Calculated properties

The (11-20) surface of HfTiN (P3m1) (12.4 Å film) was studied in DFT-PBEsol, where its electron work function equals 3.20 eV.

Within r2SCAN+rVV10, trirutile VTa2O6 (remark: not the ground state) is found to have a largest local magnetic moment (spin contribution) of 2.194 μB.

Cu3AgRu2 (No. 38) was studied in PET-OMat-S (machine-learned potential), where its volume equals 13.8 Å^3/atom.

Within SOGGA, the (10-10) facet of Ga3PdSc2 (No. 194) (9.1 Å film) is found to have a DOS within ~0.2 eV of E_F of 0.794 states/eV per atom.

The (110) facet of calcium metavanadate (No. 15) (14.0 Å film) was studied in DFT-PBEsol, where its surface energy γ equals 0.39 J/m².

The (010) facet of InSrClBr2 (No. 11) (14.1 Å film) was studied in DFT-HSE06, where its surface energy γ equals 0.16 J/m².

NiSrSi2 (No. 166) was studied in DFT-HSE06, where its DOS within ~0.4 eV of E_F equals 0.240 states/eV per atom.

Within DFT (LDA), Hf2VSe6 (No. 162) is found to have a net magnetic moment μ of 0.13 μB per atom.

A two-dimensional (2D) nanosheet of ordered In0.5Al0.5Cl3 was studied in DFT-r2SCAN, where its calculated maximum bandgap in the neighbourhood of the Fermi energy equals 4.586 eV and its calculated HOMO-LUMO energy gap ΔE_HL equals 4.586 eV.

Br at the Se position (BrSe) (next to 3 As) in Sn2As2Se5 (No. 164) (1 in 20) was studied in DFT-HSE06 (remark: doubtful: it includes the strain energy of another functional's geometry), where its energy of substitution equals -0.51 eV.

La at the Sr position (LaSr) (next to 6 As and 6 Cu) in Fe2Cu2Sr3As4 (No. 164) (1 in 9) was studied in TASK, where its DOS within ~0.4 eV of E_F equals 0.334 states/eV per atom, its spin polarisation near the Fermi level equals -25.82 %, its total spin moment per cell equals 21.32 μB and its largest local magnetic moment (spin contribution) equals 3.289 μB.

Within DFT-HSE06, Gd at the Ta position (GdTa) in anti-CdI2-type tantalum hemicarbide (1 in 18) is found to have a DOS within ~0.4 eV of E_F of 0.241 states/eV per atom, a spin polarisation near the Fermi level of -8.63 %, a total spin moment per cell of 7.734 μB and a largest local magnetic moment (spin contribution) of 6.933 μB.

Within EAM (force field), the (110) surface of TaNi2Al (Fm-3m) (8.4 Å film) is found to have a surface energy γ of 1.61 J/m².

A (101)-oriented slab of Cu3YSr2O6 (about 11 Å thick (on the ordered crystal's own axes), with Zn for the outermost Cu) was studied in DFT-HSE06 (remark: doubtful), where its electron work function equals 3.22 eV.

Within MACE-MPA-0 (machine-learned potential), Pt2NiAg (P4/mmm) is found to have a Voigt–Reuss–Hill shear modulus of 58.04 GPa, a Young's modulus (Voigt–Reuss–Hill average) of 156.1 GPa, an elastic constant C11 of 288.1 GPa, an elastic constant C12 of 86.82 GPa, an elastic constant C13 of 139.4 GPa and an elastic constant C33 of 205.4 GPa.

Within DFT (LDA), a (10-10) film of TiCr2 (about 8 Å thick, with Mo for the outermost Cr) is found to have a calculated E_gap of 0.00 eV.

Within DFT-PBEsol, the (10-11) facet of Cr6Ta7 (No. 166) (12.6 Å film) is found to have an electron work function of 4.21 eV.

Within DFT-PBEsol, InAgLa4 (No. 123) is found to have a bulk modulus B_0 of 33 GPa.

Within DFT-HSE06, neutral antisite C on the Zn sublattice (CZn) in ZnMn3C2 (No. 194) (48-atom cell, from the pure elements) (remark: doubtful: it includes the strain energy of another functional's geometry) is found to have a formation enthalpy of 3.94 eV.

Within DFT-r2SCAN, the neutral Mg vacancy (VMg) (site 3 of 5) in Mg15Si (No. 187) (48-atom cell) is found to have an average outward movement of the atoms coordinating the defect site of -0.028 angstrom and a maximum host-atom displacement Δr_max of 0.060 angstrom.

Within DFT-HSE06, a neutral Pt vacancy in Co3Pt (I4/mmm) (32-atom cell, Co-rich) (remark: doubtful: it includes the strain energy of another functional's geometry) is found to have a formation enthalpy of -0.36 eV.

Within PET-MAD-S 1.6 (machine-learned potential), the neutral Sn vacancy (VSn) in SnPt6Nb (No. 123) (32-atom cell, from the pure elements) is found to have a formation enthalpy of 1.39 eV.

The (010) facet of ordered InP0.4Sb0.6 (No. 71) (5.8 Å film) was studied in DFT-HSE06, where its calculated E_gap equals 0.00 eV.

Mg at the Si position (MgSi) in FeCo2Si (No. 225) (1 in 8) was studied in BEEF-vdW (remark: doubtful), where its spin polarisation near the Fermi level equals -58.70 %.